DFT results

In₅Fe in I4/mcm
functional: DFT-r2SCAN
total magnetic moment per atom: 0.38 μ_B/atom

AgCu2Al4 in Cmmm, on the lattice of RhCu2Al4
functional: DFT-PBEsol
average DOS within approximately ±0.2 eV of the Fermi level: 0.276 states/eV per atom

CuRhF₆ in Cm
functional: OFR2
total magnetic moment per atom: 0.24 μ_B/atom

Ga₃ZnCa in I-4m2
functional: OFR2
formation energy per atom: -0.41 eV atom⁻¹